Calculated properties

Task: estimate the r2SCAN+rVV10 result for O2 adsorbed on bare Ti(0001) (coverage 0.84 per nm², reacted: split into 2 × O (on Ti), 1 O-O bond opened) (remark: the slab's magnetism is unchecked; the slab's magnetism is probably much exaggerated).
Answer: ΔΦ 0.08 eV and unsigned net spin moment of the adsorbate by Hirshfeld population analysis 0.02 μ_B

Task: estimate the r2SCAN+rVV10 result for TiCl4 adsorbed on bare Al(111) (coverage 0.91 per nm², intact).
Answer: ΔΦ 0.83 eV